Calculated properties

According to r2SCAN+U, perovskite HoMnO3 has an isochoric specific heat at 298 K of 0.365 J/(g K).
According to r2SCAN meta-GGA, orthorhombic MnPd2 intermetallic in No. 62 has a highest phonon frequency of 227 cm-1, a mean phonon frequency of 150 cm-1, a Debye temperature of the mean phonon frequency of 288 K, a widest phonon gap of 0 cm-1, a zero point energy of 27.9 meV/atom and an isochoric specific heat at 298 K of 0.267 J/(g K).
At the r2SCAN and r2SCAN+rVV10 level, β-AgI in P63mc (remark: signs depend on the cell's orientation) shows a Pockels coefficient (r33) of -4.05 pm/V, a Pockels coefficient (r13) of 2.28 pm/V and a Pockels coefficient (r51) of 2.08 pm/V.
According to r2SCAN meta-GGA, orthorhombic LaY7O12 (lanthanum yttrium oxide) in No. 24 has a largest longitudinal e of 0.07 C/m², a largest longitudinal d of 0.5 pC/N, a largest shear d of 1.0 pC/N, a size of hydrostatic d of 0.0 pC/N, a largest longitudinal g of 4.2 mV m/N and a largest thickness coupling k2 of 0.0 %.